MFM capacitor at V = 0 (film: Pca21 Hf0.5Zr0.5O2 (001), both electrodes: TiN (111) with Ti termination), 8 cation planes thick, ordered alloy, rock-salt TiN strained to fit the film, abrupt single-domain model, polarization counted from cubic fluorite, with 1/2 O removed and 1/2 F added for each outermost cation at its top interface, polarized toward the top interface by r2SCAN+rVV10 (remark: not checked against measurements; the reference film became distorted at an interface; includes any change in the interface's reconstruction) → energy change from the stoichiometric interface (relative to O2 and F2 at 0 K, uncorrected) 0.64 eV per O replaced
short-circuited RuAl(110)/Hf0.5Zr0.5O2(001)/RuAl(110) capacitor with a ferroelectric Pca2_1 film, 8 cation planes thick, ordered alloy, CsCl-type RuAl strained to fit the film, abrupt single-domain model, polarization counted from cubic fluorite, with 1/2 O removed and 1/2 N added for each outermost cation at its top interface, polarized toward the top interface by RPBE on r2SCAN+rVV10 geometries (remark: not checked against measurements; includes any change in the interface's reconstruction) → energy change from the stoichiometric interface (relative to O2 and N2 at 0 K, uncorrected) 2.34 eV per O replaced
a shorted capacitor of polar (Pca21) HfO2 (001) between Ti-ended TiN(111) electrodes, 8 cation planes thick, rock-salt TiN strained to fit the film, abrupt single-domain model, polarization counted from cubic fluorite, with 1/2 O removed and 1/2 N added for each outermost cation at its top interface, polarized toward the top interface by r2SCAN+rVV10 (remark: not checked against measurements; includes any change in the interface's reconstruction) → energy change from the stoichiometric interface (relative to O2 and N2 at 0 K, uncorrected) 1.78 eV per O replaced